Computed values

DFT-r2SCAN gives Pd2NaO4 in Pm a density of 5.40 g/cc and a cohesion energy of 3.75 eV atom⁻¹.
In experiments on HgCu2GeTe4 (I-42m), the density is 6.743 g/cm³ (tetragonal, calculated from X-ray cell). DFT-r2SCAN gives stannite HgCu2GeTe4 in I-42m a density of 6.59 g/cc, a formation energy with respect to competing phases of 1 meV atom⁻¹, a cohesion energy of 2.80 eV atom⁻¹ and a total DOS at the Fermi energy of 0.032 per eV per atom.